## ordered PdTeSe0.5S0.5 (P3m1, No. 156), P3m1 order with 12% unlike pairs
PBE+D3(BJ) results
V/N: 21 A^3/atom

## SnPt3S2Se6, atomically thin sheet, +1.6% uniaxial strain along a shortest lattice vector
RPBE results
E_vac − E_CBM: 4.4 eV